DFT results

crystal  space group  functional  theoretical electronic band gap [eV]  expt.
T′-phase CuLa2O4  -  r2SCAN  0.0  -
PbHg7Mg8Si16As32  I-4  HSEsol  0.6  -
AlFe4Tc  P-1  r2SCAN  0.0  -
SrCaC2O6  Pmc2_1  HSE06  6.8  -
In2Ca5Sb6  Pbam  r2SCAN+rVV10  0.4  band gap 0.64 eV (orthorhombic)
Ca4ZrN4  P-1  r2SCAN+rVV10  1.6  -
AlCsBr4  Pnma  HSE06  5.6  -
TlScZrSe5  Cmcm  G0W0 with spin-orbit coupling  1.4  -
AlNa3P2  Ibam  HSE06  2.2  -
rhombohedral C60 polymer (C)  R-3m  evGW0  1.8  C (phase not stated): band gap 5.48 eV (0 K, indirect)
Ni8V  I4/mmm  PBEsol  0.0  -
YNa5O4  Pmmn  r2SCAN+rVV10  2.9  -